Simulation summary

DFT (LDA) gives BaCu2TiS4 (I222) (at 1.5 GPa) a hole effective mass (harmonic mean over directions) of 0.432 m_e.
DFT-r2SCAN predicts that Cu6TaVTe8 (P-4m2) (biaxially strained by +1% in the (110) plane) has a hole effective mass (harmonic mean over directions) of 0.436 m_e, an energy difference ΔE with respect to the unstrained lattice of 0.963 meV per atom and an average of the two in-plane principal stresses (tension taken as positive) of 0.675 GPa.
DFT-PBEsol predicts that In2Si2O7 (C2/m) (-0.8% [001] uniaxial strain) (remark: doubtful) has a hole effective mass (harmonic mean over directions) of 1.973 m_e.
PET-OMAD-S (machine-learned potential) gives Sr4N2HCl (R-3m) a lowest zone-center optical phonon frequency (negative if imaginary) of 50.04 1/cm.
DFT-PBEsol gives ordered Ti0.75Zr0.25Ru (C2/m) (same cell size and shape as Hf3ZrRu4) a theoretical band gap Eg of 0.00 eV.
MACE-MPA-0 (machine-learned potential) predicts that Al4Ta3NbO16 (C2) has a V/N of 10.4 Å3/atom.
DFT (LDA) predicts that SrAl2ZrO6 (R32) (on the lattice of BaAl2ZrO6) has a theoretical direct gap Eg,dir of 3.420 eV.
MACE-MPA-0 (machine-learned potential) gives Ta2Rh2GaAl (P-6m2) a ΔHf of -0.52 eV per atom.
HSE06+D3(BJ) predicts that C20H28F2O4 (P21/c) has a theoretical band gap Eg of 5.34 eV.
MACE-MPA-0 (machine-learned potential) gives BeHg3S2Te2 (R3m) (same cell size and shape as BeCd3S2Te2) an isotropic shear modulus μ (Hill approximation) of 12.92 GPa, an aggregate Young's modulus Y (VRH) of 35.65 GPa, an elastic stiffness constant C11 of 65.18 GPa, an elastic stiffness constant C12 of 35.94 GPa, an elastic stiffness constant C13 of 37.51 GPa and an elastic stiffness constant C33 of 100.8 GPa.
DFT-r2SCAN predicts that ordered Mg0.5Zn0.25Cd0.25O (P1) (P1-type ordering) has an energy at which optical absorption first reaches 10 per micrometre of 3.818 eV, a reflectance R at λ = 589 nm of 11.45 %, a refractive index at 589 nm of 2.023, an imaginary part of the refractive index at 589 nm of 0.000, a refractive index at 193 nm of 2.050 and an imaginary part of the refractive index at 193 nm of 0.634.
DFT (LDA) predicts that WCo2Zn (P4/mmm) (biaxially strained by -0.8% in the (001) plane) has a V/N of 11.7 Å3/atom.
DFT-HSE06 predicts that Y3Ga2SiGe (Cm) has a Debye temperature from elastic wave velocities of 371.7 K.
DFT-PBEsol gives Zr2Fe3Co (P63/mmc) (same cell size and shape as Nb2Fe3Co) a mean nearest-neighbour distance of 2.466 Å and a mean bond length between the Zr site and its 16 nearest neighbours of 2.795 Å.
DFT-PBEsol gives Y2BiS (Fd-3m) a ΔHf of -1.51 eV per atom.
DFT-PBEsol gives LaYScAlO6 (R3) a V/N of 11.6 Å3/atom.